crystal; space group; method; result
Ni2Rh2Zn; C2/m; r²SCAN; "Vzz at the Zn nucleus 2.10 ×10²¹ V/m²; EFG asymmetry parameter η at the Zn site 0.57; Zn quadrupolar coupling magnitude 6.19 MHz; highest ν_NQR(Zn) 1.76 MHz"
Ca2PtCu3Ga4; P-4m2; r²SCAN; "bandwidth of hyperbolic dispersion 0.00 eV; interband ε2 averaged over 800–2500 nm 46"
Na3Bi2ScSe6; C2/m; r²SCAN+rVV10; formation energy per atom -1.18 eV per atom
C14 W2Ni3Si; -; r²SCAN; "shear modulus G 160 GPa; Young's modulus E 405 GPa; Poisson's ratio 0.27; calculated density 13.2 g/cm^3; bulk modulus B 287 GPa; universal elastic anisotropy index 0.02"
Na5V2N5; C2/m; r²SCAN; "distance to the convex hull 0.0 meV per atom; cohesive energy of the solid 3.91 eV per atom; calculated density 3.19 g/cm^3"
ScMgPd2Al2; P-3m1; r²SCAN; "real relative permittivity (n² − k²) at 633 nm -8.8; imaginary permittivity ε″ at 633 nm 10"
Mg4Pt7Ge6; Im-3m; r²SCAN; Fermi-level DOS including spin-orbit effects 0.22 per eV per atom
GdB12; Fm-3m; r²SCAN; "real relative permittivity (n² − k²) at 633 nm 8.1; imaginary permittivity ε″ at 633 nm 6.3"
Sr2CaF7; C2/m; HSE06; maximum absolute local magnetic moment on F (atomic-sphere integration) 0.77 Bohr magnetons
La2RhGe2; C2/m; r²SCAN; worst-axis ρ0λ 36.2 ×10⁻¹⁶ Ω m²
NdNi4B; P6/mmm; r²SCAN; "mean atoms-in-molecules (AIM) basin volume for Nd 17.3 Å3; mean atoms-in-molecules (AIM) basin volume for Ni 12.6 Å3; mean atoms-in-molecules (AIM) basin volume for B 7.8 Å3"
NaYPuBr6; P-31c; r²SCAN+rVV10 shifted to the HSE06 gap; "refractive index perpendicular to the c axis at 589 nm 1.73; index of refraction for c-polarized light (589 nm) 1.79"